Computed values

Al2InGaAsSb3 in Amm2, on the lattice of Al2InGaPSb3 / HISS+SOC / computed band gap: 0.19 eV
wurtzite mercury selenide in P63mc, hexagonal / r2SCAN / ρ: 7.845 g/cm^3 / avg. NN distance rNN: 2.676 angstrom / unit-cell parameter a: 4.372 angstrom / unit-cell edge length c: 7.151 angstrom / average distance from Hg to its 4 nearest neighbors: 2.679 angstrom; vs measured: HgSe (tiemannite, F-43m): density = 8.266 g/cm³
MgHgZn2S4 in I-42m, tetragonal / AM05 / computed band gap: 1.61 eV
Ti2MoAu in P4/mmm, tetragonal / r2SCAN / phonon contribution to the basal-plane electrical resistivity at room temperature: 29.79 uOhm cm / phonon-limited resistivity along the c axis at room temperature: 29.80 uOhm cm / electron-phonon interaction constant lambda: 0.564 / electron mean free path at room temperature: 4.081 nm
TaNbMn in Ima2, orthorhombic / LDA (remark: doubtful: it includes the strain energy of another functional's geometry) / ΔEf: 0.02 eV atom⁻¹
BaVF6 in R-3m, rhombohedral / WC (remark: doubtful: the gap is so narrow that the bands may be crossed or inverted) / computed band gap: 0.04 eV
NbV2In3 in C2/m, monoclinic / PBEsol / frequency of the lowest Γ-point optical mode (negative values denote imaginary frequencies): 92.68 cm⁻¹
NiTaO4 in F222, orthorhombic, cell parameters taken from FeTaO4 / r2SCAN+rVV10 / density of states N(E) averaged over approximately EF ± 0.4 eV: 0.370 states/eV per atom / maximum local spin moment: 1.154 μB
Y2ZnAl in Imm2, orthorhombic / PET-OMAD-S (machine-learned potential) / ΔEf: -0.33 eV atom⁻¹
Cu2AgAu in P2/m, monoclinic / r2SCAN / density of states N(E) averaged over approximately EF ± 0.2 eV: 0.288 states/eV per atom / average Fermi velocity: 10.96 10⁵ m/s
Sn2Sb2Te5 in Cm, monoclinic / r2SCAN+SOC / volume per atom: 34.1 Å³ per atom
Sc4NbTe4 in C2/m, monoclinic, cell parameters taken from Sc4SbTe4 / r2SCAN / computed band gap: 0.00 eV
BaSr3Ca2O6 in C2/m, monoclinic / HLE17 (remark: doubtful) / direction-averaged hole mass mh (harmonic mean): 1.042 m₀
β-mercury sulfide in F-43m, cubic, uniaxial strain ∥ [001]: +1% / Stillinger-Weber (force field) / strain-induced change in total energy: 0.392 meV/atom / longitudinal stress in uniaxial tension (+) or compression (−): 0.504 GPa
MoNbCu3Al3 in P4mm, tetragonal / PBEsol / frequency of the lowest Γ-point optical mode (negative values denote imaginary frequencies): 112.5 cm⁻¹ / phonon contribution to the basal-plane electrical resistivity at room temperature: 58.04 uOhm cm / phonon-limited resistivity along the c axis at room temperature: 79.00 uOhm cm / electron-phonon interaction constant lambda: 0.615 / electron mean free path at room temperature: 2.268 nm
Sc4As3S in Cmmm / HISS (remark: without LO-TO splitting) / highest Γ-point phonon frequency: 302 cm⁻¹